Computed values

r²SCAN+rVV10 predicts that C2H6K3O8P in P-1 has a number of 3p electrons per potassium atom in filled states of 6.0, an occupied K 3p band centre relative to the VBM of -11.08 eV, a number of 1s electrons per hydrogen atom in filled states of 0.5, an occupied H 1s band centre relative to the VBM of -5.65 eV, a number of 2p electrons per carbon atom in filled states of 2.2 and an occupied C 2p band centre relative to the VBM of -5.21 eV.

r²SCAN+rVV10 predicts that Nb3SI3Br4 in P3m1 has an in-plane (ab) hole effective mass of 6.3 mₑ and a hole effective mass along the c axis of 9.5 mₑ.

r²SCAN+rVV10 gives C16H12CoN2O6 in P21/c a formation energy of -0.33 eV per atom.

r²SCAN predicts that Sr2AgAu3As4 in P-4m2 has an average Bader volume per Sr atom of 19.3 Å3, an average Bader volume per Ag atom of 20.0 Å3, an average Bader volume per Au atom of 24.5 Å3 and an average Bader volume per As atom of 22.5 Å3.